| compound | system | theory | remark | result |
|---|---|---|---|---|
| Cu2O(100) with 5.6 bridging OH/nm² (model of native copper oxide) | reaction OH* + AcOH → OAc* + H2O (AcOH = acetic acid), 1.43 nm² cell, gas at 10 Pa | transition-state theory on r2SCAN+rVV10 | this method missed its lab check on sticking probabilities | log10 of the net rate per site in s⁻¹ at 150 °C, for this reaction in the absence of competing ones 4.3; log10 of the net rate per site in s⁻¹ at 250 °C, for this reaction in the absence of competing ones 3.6; log10 of the net rate per site in s⁻¹ at 350 °C, for this reaction in the absence of competing ones 3.0; log10 of the net rate per site in s⁻¹ at 450 °C, for this reaction in the absence of competing ones 2.5 |
| anatase phase of TiO2 | (001) film clamped to the lattice of LaNiO3, space group I41/amd | LDA | not checked against measurements | strain energy E_strain relative to the zero-stress cell 1.2 meV per formula unit; mean of the two in-plane principal stresses (tension taken as positive) 1.3 GPa; misfit strain um (biaxial, um > 0 for tension) 0.44 % |
| Ru adatom on bare RuAl(110) | unreacted with the surface | GGA-PBEsol | the same calculation in r2SCAN+rVV10 missed its lab check | energy released on adsorbing a free atom from vacuum (positive if exothermic) 6.12 eV |
| Ni-terminated δ-Ni2Si(001) with a flat, clean surface | cut with its top layer 0.38 Å above the next (Si) layer, primitive surface cell | r²SCAN | - | top-layer relaxation (negative inward) -41.5 % |
| alpha-gallium nitride | defect pair of a Ga vacancy and Al at the Ga position, charge -3 | r²SCAN | such values missed their lab check, which had only other elements | average initial-state Ga 2p core-level shift (CLS, binding-energy scale) from pristine bulk for 3 atoms in the shell 2.7 Å from the defect center, lower in value of the shell's 2 environments -1.41 eV; initial-state chemical shift of the gallium 2p binding energy, referenced to the perfect lattice, for the atom with the higher value of 2 distinct kinds lying 2.7 Å from the centre of the defect -1.37 eV; initial-state Ga 2p BE shift vs. the perfect crystal (avg. of 2 atoms, 3.5 Å from defect center) -1.38 eV; initial-state Ga 2p BE shift vs. the perfect crystal (avg. of 2 atoms, 4.1 Å from defect center) -1.35 eV |
| B4 zinc oxide | Y at the Zn position, charge +1, no free-carrier scattering, 1e20 defects/cm³ | HSE06 (partly with r2SCAN force constants) + T-matrix and Boltzmann transport | the same calculation in r2SCAN missed its lab check on dopants that give free carriers; the defect's scattering is probably a little low; the longest shear waves are probably too slow | average defect scattering rate of 0.5 THz phonons from the force-constant difference alone 0.27 ns⁻¹; average defect scattering rate of 1 THz phonons from the force-constant difference alone 3.5 ns⁻¹ |
| bare Ru(0001) | surface Ru atom (bonded to H and 9 Ru, and to Si of the adsorbate; 0.1 Å above the adsorbate-free surface's top heavy atom; one of 3 alike) beside reacted SiH3Cl (split into ClSi (on Ru) and 3 × H (on Ru)), coverage 0.99 per nm² | r2SCAN on r2SCAN+rVV10 geometries | other products may be lower | Ru Bader charge (ground state) -0.18 e; Q_Bader of Ru (final state, incl. core-hole charge) -0.46 e; range of initial-state Ru 3d5/2 core-level shifts among like atoms (max − min) 0.06 eV |
| MoO(OH)Cl2 + H → MoOCl2 + H2O reaction with all species adsorbed on Mo(110) | - | optB88-vdW//rev-vdW-DF2 | the same calculation in rev-vdW-DF2 missed its lab check; the saddle is only one stage's, and another may be higher; DFT didn't follow the whole path; further bonds break past the saddle | activation energy relative to the separately adsorbed reactants 1.44 eV |